With r²SCAN, we obtain for Sc$_{3}$MgPt$_{4}$ (P4/mmm) a plasma frequency of 6.88 eV, a rms Fermi velocity of 7.91 ×10⁵ m/s, a resistivity times mean free path of 8.57 ×10⁻¹⁶ Ω m², a lowest plasma frequency of 6.79 eV, a highest plasma frequency of 7.07 eV and a resistivity times mean free path along best axis of 8.00 ×10⁻¹⁶ Ω m².
With r²SCAN, we obtain for K$_{2}$ZnSn (Cmcm) an electron density of states mass of 1.2 m_e, an effective density of conduction states at 300 K of 3.1e+19 per cm³, a distance to the next conduction band of 0.62 eV, a hole mass of 0.91 m_e, a hole density of states mass of 0.98 m_e and an effective density of valence states at 300 K of 2.4e+19 per cm³.
Calculations on LiRa$_{4}$Bi$_{3}$O$_{12}$ (Im-3m) with r2SCAN + spin-orbit coupling yield a valence spin splitting of 0.00 meV, a valence spin splitting coefficient α of 0.00 eV Å, a conduction spin splitting of 0.00 meV and a conduction spin splitting coefficient α of 0.00 eV Å.
With r²SCAN, we obtain for La$_{2}$CoNiSn$_{4}$ (Amm2) a plasma frequency of 2.02 eV, a rms Fermi velocity of 3.38 ×10⁵ m/s, a resistivity times mean free path of 44.7 ×10⁻¹⁶ Ω m², a lowest plasma frequency of 1.52 eV, a highest plasma frequency of 2.31 eV and a resistivity times mean free path along best axis of 34.7 ×10⁻¹⁶ Ω m².
With HSE06, we obtain for Rb$_{2}$GdTbTe$_{4}$ (P-3m1) (remark: 4f levels left out) a theoretical band gap of 2.0 eV.
With r²SCAN, we obtain for SrNi$_{3}$Si$_{2}$ (P6$_{3}$/mmc) a states at the Fermi level of 0.46 per eV per atom.
Calculations on C$_{12}$H$_{12}$Br$_{2}$Cl$_{2}$CuN$_{2}$ (P-1) with r2SCAN+rVV10 yield a quadrupole coupling size (Cu) of 18.7 MHz, a highest NQR line (Cu) of 9.36 MHz, a field gradient Vzz (Br) of 28.9 ×10²¹ V/m², a field gradient's asymmetry (Br) of 0.29, a quadrupole coupling size (Br) of 216 MHz and a highest NQR line (Br) of 109 MHz.
With r²SCAN, we obtain for LaCe$_{2}$Pd$_{4}$Si$_{4}$ (Immm) a plasma frequency of 3.00 eV, a rms Fermi velocity of 3.12 ×10⁵ m/s, a resistivity times mean free path of 19.0 ×10⁻¹⁶ Ω m², a lowest plasma frequency of 1.96 eV, a highest plasma frequency of 3.54 eV and a resistivity times mean free path along best axis of 13.0 ×10⁻¹⁶ Ω m².
With r²SCAN, we obtain for AuIn$_{3}$Sn$_{2}$S$_{8}$ (R3m) a density of 5.20 g/cm³.
Calculations on Ta$_{2}$Ni$_{2}$Rh (P4/mbm) with r²SCAN yield a states at the Fermi level per eV per atom of its element (Ta 5d) of 0.36, a states at the Fermi level per eV per atom of its element (Ni 3d) of 0.21 and a states at the Fermi level per eV per atom of its element (Rh 4d) of 0.20.
With r2SCAN+rVV10, we obtain for Pt$_{3}$RhSe$_{8}$ (R-3m) a mean Bader charge (Pt) of 0.17 e, a mean Bader charge (Rh) of 0.33 e and a mean Bader charge (Se) of -0.10 e.
Calculations on ErZnAl (P6$_{3}$/mmc) with r²SCAN yield a bulk modulus of 79 GPa.
With r2SCAN+rVV10, we obtain for C$_{8}$H$_{18}$MnN$_{16}$O$_{6}$ (P-1) an energy above hull of 234 meV/atom, a cohesive energy of 4.41 eV/atom and a density of 1.79 g/cm³.
Calculations on AgTeO$_{4}$ (P2$_{1}$/c) with HSE06 yield a theoretical band gap of 1.6 eV.
With r²SCAN, we obtain for Zn$_{2}$OF$_{2}$ (Ibam) an electron mass (along c) of 0.34 m_e, an electron mass (along a) of 0.35 m_e and an electron mass (along b) of 0.39 m_e.
With r²SCAN, we obtain for Sc$_{12}$Ni$_{5}$Sn (Immm) a plasma frequency of 1.69 eV, a rms Fermi velocity of 1.54 ×10⁵ m/s, a resistivity times mean free path of 30.0 ×10⁻¹⁶ Ω m², a lowest plasma frequency of 1.43 eV, a highest plasma frequency of 1.98 eV and a resistivity times mean free path along best axis of 25.1 ×10⁻¹⁶ Ω m².
Calculations on SbNS$_{2}$Cl$_{6}$ (Immm) with r2SCAN+rVV10 yield a mean Bader basin volume (Sb) of 12.2 Å³, a mean Bader basin volume (N) of 14.4 Å³, a mean Bader basin volume (S) of 23.5 Å³ and a mean Bader basin volume (Cl) of 29.8 Å³.
With r²SCAN, we obtain for SrPt$_{2}$In$_{2}$ (P2$_{1}$/m) a resistivity times mean free path along worst axis of 31.8 ×10⁻¹⁶ Ω m².
With r²SCAN, we obtain for Nb6FeSn (Pm-3) a states at the Fermi level of 0.96 per eV per atom.
Calculations on AlSbSe$_{4}$ (C2/m) with r2SCAN+rVV10 yield an absorption of a small sphere in water (400 to 700 nm) of 5.2 μm²/μm³ and an absorption of a small sphere in water (700 to 1350 nm) of 3.4 μm²/μm³.
Calculations on Nb$_{2}$PtBe$_{2}$ (P4/mbm) with r²SCAN yield an absorption of a small sphere in water (400 to 700 nm) of 11 μm²/μm³ and an absorption of a small sphere in water (700 to 1350 nm) of 4.0 μm²/μm³.
Calculations on SrBi$_{7}$Ti$_{6}$O$_{24}$ (P1) with r²SCAN yield an effective density of valence states at 300 K of 5.9e+19 per cm³, a distance to the next valence band of its spin of 0.08 eV and a distance to the valence top of the other spin of 0.08 eV.
With r2SCAN shifted to the HSE06 gap, we obtain for Ba2ThPoO6 (R-3) a refractive index at long wavelengths of 2.14, an electronic permittivity of 4.59, a refractive index at 589 nm of 2.21, a birefringence at long wavelengths of 0.034, a birefringence at 589 nm of 0.032 and a Abbe number of 23.
Calculations on CoNiPd2 (P4/mmm) with r²SCAN yield an interband ε2 (3 eV) of 11 and an interband ε2 (5 eV) of 5.0.